crystal; symmetry; method; result
PbSi7C8; F-43m; LDA; cell volume per atom 11.0 Å³/atom
Cs2CdSeS; Ima2; PBEsol; bulk elastic modulus 20 GPa